## single Al adatom at an A-type step on Al(111) with Mg in every other edge site
transition-state theory on r²SCAN+rVV10 results
remark: this method missed its lab check on barriers; the adatom is metastable, as it's lower once it enters or rearranges the surface; the added element's arrangement is assumed
rate per path of hopping on the terrace (25 °C): 1.1e+11 s⁻¹

## a single Pd adatom at a B step (with a triangular microfacet) of Pt(111)
transition-state theory on PBEsol results
remark: the same calculation in r2SCAN+rVV10 missed its lab check on barriers
rate per path of hopping on the terrace (25 °C): 7.1e+08 s⁻¹
rate per path of hopping on the terrace (100 °C): 3.5e+09 s⁻¹
rate per path of hopping on the terrace (250 °C): 2.2e+10 s⁻¹
rate per path of hopping on the terrace (400 °C): 6.1e+10 s⁻¹